Simulation summary

compound; theory; Hirshfeld partial charge on Rh in the reaction product [e]
vapor-phase conversion of RhCl(CO)2 into RhHClF(CO)2 via HF oxidative addition; ωB97X-D3(BJ); 0.42